formula & space group & system & theory & result \\
\hline
9R-BaGeO$_3$ & R$\bar{3}$m & - & HSE06 & bulk modulus K 126 GPa \\
Ti$_2$ZrRuN$_4$ & P$\bar{6}$m2 & at 6 GPa & r²SCAN & electronic DOS in a window of about ±0.2 eV centered on the Fermi energy 0.701 states/eV per atom \\
Na$_4$AlGa$_3$O$_8$ & P1 & - & HSE12 & calculated band gap 5.42 eV \\
YHfNO$_2$ & I2$_1$2$_1$2$_1$ & at 5 GPa & TASK & electron effective mass m* 0.59 mₑ \\